DFT results

NH$_3$* → NH$_2$* + H* on acac-precovered Ru(10-15) (1.8 acac/nm²), 1.69 nm² cell, acac: acetylacetonate by r2SCAN+rVV10//rev-vdW-DF2 (remark: the same calculation in rev-vdW-DF2 missed its lab check on clean surfaces' barriers; the clean surface's cell may differ in width) => ΔE$_{TS}$ relative to the clean surface (gas-phase reference for both) -0.03 eV
elementary step HCHO* → CH$_2$* + O* on Rh(111) precovered with 1.9 cyclopentadienyl groups per nm², lateral cell area: 1.57 nm² by rev-vdW-DF2 (remark: this method missed its lab check on clean surfaces' barriers; the clean surface's cell may differ in width) => ΔE$_{TS}$ relative to the clean surface (gas-phase reference for both) 0.00 eV
decomposition of surface-bound SiH(CH$_3$)$_3$ to surface-bound Si(CH$_3$)$_3$ and H on Mo(110) with 10.7 coadsorbed Si atoms per nm², lateral cell area: 1.12 nm² by RPBE//rev-vdW-DF2 (remark: the clean surface's value is doubtful) => ΔE$_{TS}$ relative to the clean surface (gas-phase reference for both) -0.23 eV
reaction Ir(CH2CHCHCH2)(Cp)* → Ir(Cp)* + CH2CHCHCH2* on Ir(111) precovered with 1.9 (Cp) per nm², lateral cell area: 1.61 nm² by rev-vdW-DF2 (remark: this method missed its lab check on clean surfaces' barriers; the layer has a lower arrangement that the search missed; DFT didn't follow the whole path; it binds differently on the clean surface; the clean surface's value is doubtful) => ΔE$_{TS}$ relative to the clean surface (gas-phase reference for both) 0.96 eV